Calculated properties

an N vacancy in the near-interface region of a SiO₂/Si₃N₄ heterostructure (a-Si₃N₄ side, 6.2 Å from interface 2, site with 3 Si nearest neighbors) was studied in TASK (remark: one site in one model; the glass itself may hold the carrier; not converged with the cell's size; the same calculation in HSE06 missed its lab check), where its thermodynamic transition level ε(-3/-4) relative to the valence band maximum of amorphous Si₃N₄ equals 4.03 eV.